Q: What does PBEsol on HSE06 geometries give for an O vacancy with added F (charge +1; 0.9 Å into the amorphous SiO2 from the interface at the Si face (0001) of 4H-SiC; nearest its centre are F at 0.0 Å, Si at 1.7 Å and Si at 1.8 Å) in a stack of SiO2 on the (0001) and (000-1) surfaces of 4H-SiC (remark: atoms' shifts narrowly missed their lab check; one small model of the interface)?
A: The mean defect-induced chemical shift of the silicon 2p binding energy (initial state, 2 atoms at 3.5 Å from the defect centre) is 0.45 eV, the initial-state shift in the 1s binding energy of one oxygen atom caused by the defect centered 3.5 Å away is 0.45 eV and the mean defect-induced chemical shift of the silicon 2p binding energy (initial state, 2 atoms at 3.6 Å from the defect centre) is 0.45 eV.

Q: What does PBEsol on HSE06 geometries give for an O vacancy (charge 0; 0.2 Å into the Si from the Si/SiO2 interface at the channel's lower face; nearest its centre are Si at 1.3 Å, Si at 1.3 Å and O at 2.3 Å) in a stack of HfO2 on SiO2/Si(001) (remark: atoms' shifts narrowly missed their lab check; one small model of the interface)?
A: The initial-state shift in the 2p binding energy of one silicon atom caused by the defect centered 3.6 Å away is -0.13 eV, the initial-state shift in the 1s binding energy of one oxygen atom caused by the defect centered 3.9 Å away is 0.00 eV and the initial-state shift in the 2p binding energy of one silicon atom caused by the defect centered 4.2 Å away is -0.01 eV.

Q: What does PBEsol on HSE06 geometries give for interstitial H (charge -1; 4.5 Å into the amorphous SiO2 from the interface; nearest its centre are H at 0.0 Å, Si at 1.5 Å and O at 2.3 Å) in a stack of SiO2/Si0.75Ge0.25(001) stack with the Si0.75Ge0.25 coherently strained to silicon (remark: atoms' shifts narrowly missed their lab check; one small model of the interface; the alloy is an ordered stand-in)?
A: The initial-state shift in the 2p binding energy of one silicon atom caused by the defect centered 3.7 Å away is -0.39 eV and the initial-state shift in the 2p binding energy of one silicon atom caused by the defect centered 3.8 Å away is -0.52 eV.

Task: estimate the PBEsol on HSE06 geometries result for a Si dangling bond (backed by three N) with added OH (charge 0; 1.4 Å into the amorphous Si3N4 from the interface at the N face (000-1) of GaN; nearest its centre are O at 0.5 Å, H at 1.0 Å and Si at 1.3 Å) in a stack of Si3N4 on polar-face GaN (remark: atoms' shifts narrowly missed their lab check; one small model of the interface).
Answer: initial-state shift in the 2p binding energy of one silicon atom caused by the defect centered 1.3 Å away 0.33 eV, initial-state shift in the 1s binding energy of one nitrogen atom caused by the defect centered 2.4 Å away -0.01 eV, defect-induced N 1s core-level binding energy shift (initial-state approximation, single atom at 2.5 Å from the defect centre, lower-valued of 2 groups there) -0.07 eV, defect-induced N 1s core-level binding energy shift (initial-state approximation, single atom at 2.5 Å from the defect centre, higher-valued of 2 groups there) 0.03 eV, initial-state shift in the 1s binding energy of one nitrogen atom caused by the defect centered 2.6 Å away 0.03 eV and initial-state shift in the 1s binding energy of one nitrogen atom caused by the defect centered 3.0 Å away 0.07 eV